Simulation summary

Ag6SrF8 (space group R-3); r²SCAN (remark: doubtful); direction-averaged hole mass mh (harmonic mean) 6.061 mₑ
C14H4I6N4 (space group P-1); r2SCAN+D3(BJ) (remark: doubtful); direction-averaged hole mass mh (harmonic mean) 2.796 mₑ
SnGeSe2 (space group Pm), [010] axis strained uniaxially by -0.75%; LDA; direction-averaged hole mass mh (harmonic mean) 0.329 mₑ
BaAl2ZrO6 (space group P21/c); mBJ; direction-averaged hole mass mh (harmonic mean) 1.803 mₑ